Simulation summary

DFT (r2SCAN) run on Pd7AgAs2 (I4/mmm, No. 139) finished: G-modulus = 39 GPa, Young's modulus (Y) = 107 GPa
DFT (r2SCAN) run on BaGa4O7 (C2/c) finished: G-modulus = 37 GPa, Young's modulus (Y) = 99 GPa